First-principles data

- L12 TiPt3 (Pm-3m): GGA-PBEsol density of states within about 0.4 eV of the Fermi energy 0.735 states/eV per atom
- tetragonal TaNb₁₄Sn intermetallic (P4/mmm): HSE density of states within about 0.4 eV of the Fermi energy 0.900 states/eV per atom
- HfZrAg (I4mm): MACE-MPA-0 (machine-learned potential) (remark: without LO-TO splitting) highest phonon wavenumber at q = 0 (without LO–TO splitting) 172 1/cm
- NbSn2S6 (R-3), sheet, 1 layer: r2SCAN+D3(BJ) (remark: doubtful: the cells may differ in a second way, such as a distortion that only some of them made, so their differences needn't come from the stated change) workfunction 6.08 eV
- tetragonal Yb₂Pd₂In intermetallic (P4/mbm), indium-site cadmium (Cd_In), 1 in 6: GGA-PBEsol substitution energy 0.30 eV
- monoclinic barium zirconium tungsten nitride BaZrWN₄ (P2₁/m): HSE theoretical largest gap near EF 2.856 eV, theoretical HOMO-LUMO gap 2.856 eV
- tetragonal Au₄Cu₄Sn intermetallic (I4/m), (001) surface plane, 4.3 Å film: GGA-PBEsol γ_surf 1.12 J/m2
- HfTi4C5 (I4/m): GGA-PBEsol density of states within about 0.2 eV of the Fermi energy 0.148 states/eV per atom, polycrystalline shear modulus in the Voigt-Reuss-Hill approximation 184.7 GPa, polycrystalline Young's modulus (Hill) 448.1 GPa, elastic tensor component C11 528.3 GPa, elastic tensor component C12 135.2 GPa, elastic tensor component C13 118.8 GPa
- tetragonal scandium hafnium tantalum oxide ScHfTaO₆ (P4₂nm), neutral hafnium vacancy (V_Hf), 36-atom cell: GGA-PBEsol theoretical largest gap near EF 3.200 eV, theoretical HOMO-LUMO gap 0.000 eV
- cubic Mn₇Fe intermetallic (Fm-3m): r²SCAN density of states within about 0.4 eV of the Fermi energy 0.780 states/eV per atom, electron spin polarization in an energy window around EF -56.94 %, largest on-site spin moment 3.805 Bohr magnetons
- orthorhombic Ba₃Pb₅ intermetallic (Cmcm), lead-site silver (Ag_Pb) (11-fold site), 1 in 20: vdW-DF3-opt1 (remark: doubtful: it includes the strain energy of another functional's geometry) substitution energy 0.91 eV
- monoclinic indium disilicate (C2/m), indium-site ruthenium (Ru_In), 1 in 6: HLE17 cell spin magnetic moment 1.009 Bohr magnetons, largest on-site spin moment 0.903 Bohr magnetons
- Cu2InGaSe4 (I-42m): r²SCAN theoretical HOMO-LUMO gap 0.116 eV
- monoclinic aluminum sulfide (C2/m), neutral aluminum vacancy (V_Al) (6-fold site), 60-atom cell, Al-rich: r²SCAN ΔEf 6.40 eV
- tetragonal manganese copper germanide Mn₂CuGe (P4/mmm), neutral germanium vacancy (V_Ge), 32-atom cell: r²SCAN (remark: doubtful) cell spin magnetic moment 57.73 Bohr magnetons
- orthorhombic La₂OS₂ (Ibam), neutral oxygen vacancy (V_O), 30-atom cell: HSE (remark: doubtful: the moment doesn't fit the electron count, so bands are partly filled on this k-mesh) theoretical largest gap near EF 1.851 eV, theoretical HOMO-LUMO gap 0.000 eV, cell spin magnetic moment 1 Bohr magnetons, largest on-site spin moment 0.073 Bohr magnetons